AuPt₂CaO₆ (space group Cmmm) / r2SCAN / states at the Fermi level per eV per atom of its element (Ca 3d) 0.030 / states at the Fermi level per eV per atom of its element (Pt 5d) 0.49 / states at the Fermi level per eV per atom of its element (Au 5d) 0.26 / states at the Fermi level per eV per atom of its element (O 2p) 0.12
ordered Rb₂.₅Na₀.₅As (space group P6₃/mmc) / r²SCAN+rVV10 shifted to the HSE06 gap / refractive index at long wavelengths 2.67 / electronic permittivity 7.10 / refractive index at 589 nm 2.47 / birefringence at long wavelengths 0.264 / birefringence at 589 nm 0.137 / onset of direct absorption at 1 per μm 0.70 eV
NpY₃Ca₂N₆ (space group C2/m) / r2SCAN / computed least direct gap 0.74 eV / computed band gap with spin-orbit coupling 0.43 eV
ScEuAs (space group I4/mmm) / r2SCAN / field gradient Vzz (Eu) -2.17 ×10²¹ V/m² / field gradient's asymmetry (Eu) 0.00 / quadrupole coupling size (Eu) 47.4 MHz / highest NQR line (Eu) 14.2 MHz / field gradient Vzz (Sc) 1.17 ×10²¹ V/m² / field gradient's asymmetry (Sc) 0.91
Pd₂RhFe₃ (space group Cmmm) / r2SCAN / formation energy -0.12 eV/atom
Ag₅NaF₆ (space group C2/m) / r2SCAN / electron effective mass 0.49 m_e
RuMo₅V₆ (space group Immm) / r2SCAN / width of hyperbolic range 0.00 eV / mean interband ε2 from 800 to 2500 nm 42
Rh₂HfSr (space group P4/mmm) / r2SCAN / absorption of a small sphere in water (400 to 700 nm) 21 μm²/μm³ / absorption of a small sphere in water (700 to 1350 nm) 7.1 μm²/μm³